Within r²SCAN, Bi6WO12 [R-3] is found to have a calculated bandgap of 2.71 eV.

Within HSE, GaAlNAs [P2221] (-1% biaxial strain in the (010) plane) is found to have a calculated bandgap of 0.00 eV.

NaH [P63/mmc] was studied in RS-DDH, where its calculated smallest direct gap equals 5.044 eV.

LaLuS2 [R-3m] was studied in GGA-PBEsol, where its average DOS within approximately ±0.2 eV of the Fermi level equals 0.449 states/eV per atom, its avg. Fermi velocity v_F equals 6.448 10⁵ m/s, its Voigt–Reuss–Hill shear modulus equals 51.23 GPa, its Young's modulus (Voigt–Reuss–Hill average) equals 130.8 GPa, its elastic constant C11 equals 162.8 GPa and its elastic constant C12 equals 42.98 GPa.

BaGa2As2 [R-3m] was studied in PET-OMat-S (machine-learned potential), where its wavenumber of the lowest-lying optical phonon at the Brillouin zone centre (negative if imaginary) equals 63.61 cm-1.

zinc metagermanate (ZnGeO3) [P-1] was studied in r²SCAN, where its calculated bandgap equals 2.78 eV.

Within LDA, CdHgZn4Se6 [P3m1] (remark: doubtful: the gap is so narrow that the bands may be inverted) is found to have a hole effective mass (harmonic mean over directions) of 0.142 m₀.

Ba2LiMgAu4Zn4 [C2/m] was studied in GGA-PBEsol (remark: without LO-TO splitting), where its ω_max(Γ) equals 293 cm-1.

Within GGA-PBEsol, SrLi2GeS2Se2 [C2] (biaxially strained by +1% in the (001) plane) is found to have an E_strained − E_unstrained of 1.138 meV per atom and an average in-plane normal stress (+ tensile, − compressive) of 0.820 GPa.

Within RPA@r²SCAN, PoSe2 [C2/m] is found to have a formation energy per atom of -0.07 eV/atom.

RuAl2 [Cmcm] was studied in PET-OMAD-S (machine-learned potential), where its Voigt–Reuss–Hill shear modulus equals 96.39 GPa, its Young's modulus (Voigt–Reuss–Hill average) equals 241.9 GPa, its relative energy E_rel (reference: I4/mmm structure) equals 18.86 meV per atom, its ν (Hill average) equals 0.255, its isotropic aggregate V_P equals 6.825 km/s and its v_t (polycrystal) equals 3.914 km/s.

Within GFN1-xTB (tight binding), Ge5Sn3 [R3m] is found to have a cell volume per atom of 27.3 Å³/atom.